First-principles data

Y4AsP2Sb [Cmmm] by PBEsol -> mean density of states in a window of roughly ±0.4 eV centred on EF 0.140 states/eV per atom, excess enthalpy over a mechanical mixture of Cmmm Y4As3Sb and Cmmm Y4P3Sb 17.72 meV atom⁻¹
HfFePtAl [F-43m] by MACE-MPA-0 (machine-learned potential) -> mean atomic volume 15 Å³ per atom